Mg3Ta2O8 in C2/c
functional: DFT (r2SCAN)
square root of the a-axis mean-square displacement of Mg at 298 K: 0.080 Å
rms vibrational amplitude of Mg in the b direction at 298 K: 0.090 Å
u<sub>rms</sub>,∥c(Mg, 298 K): 0.098 Å
square root of the a-axis mean-square displacement of Ta at 298 K: 0.067 Å
rms vibrational amplitude of Ta in the b direction at 298 K: 0.073 Å
u<sub>rms</sub>,∥c(Ta, 298 K): 0.065 Å

MnSr<sub>2</sub>O<sub>3</sub>F in P4/nmm
functional: r2SCAN+U
u<sub>rms</sub>,∥c(F, 298 K): 0.096 Å
u<sub>rms</sub> of F perpendicular to c at 298 K: 0.157 Å